Calculations on the short-circuited Pd(111)/Pca2_1-Hf<sub>0.5</sub>Zr<sub>0.5</sub>O<sub>2</sub>(001)/Pd(111) heterostructure (8-cation-layer film, cation-ordered, fcc Pd electrodes strained to the film's lattice, monodomain, sharp interfaces, polarization referenced to the cubic fluorite phase) with spin-polarized r2SCAN+rVV10 on geometries relaxed without spin (remark: the same calculation in HSE06 missed its lab check; the electrode is strained by up to 5.4%) yield an electron SBH at the interface on the tail side of the polarization vector of 2.46 eV, an n-type Schottky barrier with polarisation pointing towards the interface of 2.80 eV, a Schottky barrier for holes Φ<sub>Bp</sub> (P away from the contact) of 2.15 eV and a p-type Schottky barrier with polarisation pointing towards the interface of 1.81 eV.

Calculations on vacancy-mediated migration of Ta in cubic Al3 Sc1 (space group Pm-3m) (substitutional on the Al site, paired with V_Al) with RPBE on r2SCAN geometries (remark: not checked against measurements; sensitive to the numerical settings; activation energies built on it missed their lab check) yield an E<sub>m</sub> (3D) of 1.46 eV and a highest saddle-point energy for solute jumps, relative to the most stable solute–vacancy pair of 1.46 eV.

Calculations on an O atom (bonded to 3 Ga; 3.71 Å from the defect) at interstitial H (charge -1; as a hydroxyl; nearest metals Ga at 2.4 Å, Zn at 2.5 Å, Zn at 2.5 Å, Ga at 2.8 Å and In at 3.0 Å) in a-In–Ga–Zn–O with cation ratio In:Ga:Zn = 1:4:1 with HSE06 on r2SCAN geometries (remark: such values missed their lab check; a learned potential made the glass; it may ionize in a larger cell; metals trap two of the electrons, and in HSE06 such forms are almost never as stable as charge +1) yield a ¹⁷O QCC (C_Q) of 4.99 MHz.

Calculations on one H2 molecule in Ga<sub>2</sub>O<sub>3</sub> in non-crystalline form with r2SCAN on r2SCAN+rVV10 geometries (remark: not checked against measurements; a learned potential made the glass; for the intact gas, which may also react with the glass) yield a median activation energy of permeability for 5 model cells (peak of the lowest-barrier path across the glass, gas-phase reference) of 1.90 eV.

With r2SCAN on HSE06 geometries, we obtain for a substitutional Pt impurity in diamond cubic Si (space group Fd-3m) (charge +1, spin 1/2, about C3v symmetry, nucleus: Si with 4 Si at 2.36 Å, 9.81 Å from the atom with the most spin, mean of 3 alike) a net unpaired spin inside the atomic Voronoi polyhedron of 0.009 electrons.

Calculations on AsH<sub>3</sub> on the Ru(0001) surface covered by one monolayer of H occupying fcc threefold hollows (associative (non-dissociative) adsorption at 0.99 nm⁻²) with r2SCAN+rVV10 (remark: not checked against measurements) yield an adsorption energy, defined as E(adsorbate/surface) − E(surface) − E(free adsorbate) of -0.27 eV.

Calculations on the reaction Ti(N(CH3)2)3* → Ti(N(CH3)2)2* + N(CH3)2* on Si-terminated TiSi(210) (axes b < c < a) with RPBE//rev-vdW-DF2 yield a forward activation barrier from the adsorbed reactant of 0.66 eV.

With r2SCAN-D4//ωB97X-D3(BJ), we obtain for the gas-phase dissociative ionization e⁻ + Htriaz → (CH3)2CHNNNH⁺ + iPr + 2 e⁻ (parent molecule: 1,3-diisopropyltriazene) a thermochemical threshold at 0 K of 9.80 eV.

Calculations on MoO<sub>2</sub>Cl<sub>2</sub> adsorbed on the Si-terminated (112) surface of tetragonal MoSi<sub>2</sub> precovered with Si at 16.9 nm⁻² (supercell area of 1.24 nm²) with optB88-vdW//rev-vdW-DF2 (remark: the same calculation in rev-vdW-DF2 missed its lab check on clean surfaces; the surface itself rearranges; the layer rearranges into a lower form than its reference; an adsorbed state may be short-lived; the layer has a lower arrangement that the search missed) yield a coverage-induced change in adsorption energy from the clean surface (positive if weaker) of 0.53 eV.

Calculations on AlH2(Me-amd) adsorbed on Ir(111) (Me-amd: N,N'-dimethylacetamidinate) with optB88-vdW//rev-vdW-DF2 (remark: the same calculation in rev-vdW-DF2 missed its lab check on binding energies; a bond is so stretched that an adsorbate may be little more than its pieces) yield an adsorption Gibbs free energy ΔG<sub>ads</sub>(T, p) at T = 200 °C and p = 10 Pa, harmonic approximation of -2.67 eV, an adsorption Gibbs free energy ΔG<sub>ads</sub>(T, p) at T = 300 °C and p = 10 Pa, harmonic approximation of -2.40 eV and an adsorption Gibbs free energy ΔG<sub>ads</sub>(T, p) at T = 400 °C and p = 10 Pa, harmonic approximation of -2.13 eV.

Calculations on Al incorporated on the Sn sublattice in rutile SnO<sub>2</sub> (space group P4<sub>2</sub>/mnm) (charge +1, spin 1, about C1 symmetry, nucleus: Sn with 6 O at 2.06 to 2.09 Å, 3.68 Å from the atom with the most spin) with DFT-HSE06 (remark: the isotropic part lacks core polarization) yield a smallest-magnitude principal value of the ¹¹⁹Sn hyperfine tensor of 14.3 MHz, an A(¹¹⁹Sn) principal value (middle in magnitude) of 15.0 MHz and a principal ¹¹⁹Sn hyperfine coupling constant of largest magnitude of 15.3 MHz.

With transition-state theory on HSE06//r2SCAN+rVV10 with r2SCAN+rVV10's prefactor, we obtain for a single Au adatom on uncoated AlN(10-10) (remark: the same calculation in r2SCAN+rVV10 missed its lab check on barriers) a k<sub>hop</sub>,2 per path, second-easiest direction (T = 25 °C) of 28 s⁻¹, a k<sub>hop</sub>,2 per path, second-easiest direction (T = 100 °C) of 4800 s⁻¹, a k<sub>hop</sub>,2 per path, second-easiest direction (T = 250 °C) of 1.7e+06 s⁻¹ and a k<sub>hop</sub>,2 per path, second-easiest direction (T = 400 °C) of 4.3e+07 s⁻¹.